DFT results

- Na2CoO2F (P-3m1, trigonal): r2SCAN magnetic moment 0.00 Bohr magnetons per atom
- Ta3VO8 (P2/m, monoclinic), (001) plane strained biaxially by -2%: r2SCAN magnetic moment 0.25 Bohr magnetons per atom